Task: estimate the DD-PBE0 on HSE06 geometries result for a Cl(O)-Vac(O) pair in monoclinic zirconium dioxide (charge -2, spin 1/2, on the O site with 4 Zr at a mean 2.21 Å and the O site with 3 Zr at a mean 2.09 Å, about C1 symmetry, nucleus: Zr with 6 O at 2.06 to 2.26 Å, 3.47 Å from the atom with the most spin).
Answer: net spin on the atom (in its Voronoi cell) 0.106 electrons

Q: What does rev-vdW-DF2//r2SCAN+rVV10 give for butylphosphonic acid adsorbed on clean (111) surface of platinum (1.07 nm² cell) (remark: this method missed its lab check on desorption; its electronic state is in doubt)?
A: The molecular adsorption energy (negative if bound) is -1.27 eV.

Q: What does B2GP-PLYP-D3(BJ)//ωB97X-D3(BJ) give for gaseous RuCpCl (name: chloro(cyclopentadienyl)ruthenium) (remark: not checked against measurements)?
A: The vertical ionization energy is 7.87 eV, the adiabatic ionization energy is 7.67 eV and the vertical electron affinity is 0.48 eV.

Task: estimate the r2SCAN+rVV10 result for an unsupported 12-cation-layer slab model of the (10-10) surface of α-Al2O3 (corundum, R-3c) (indexed on a 4.8 × 4.8 × 13.0 Å cell, with 2 H2O taken up on each face per 62 Å² cell) (remark: not checked against measurements).
Answer: energy relative to the bulk α (corundum, R-3c) phase and free H2O at 0 K 232.7 meV per cation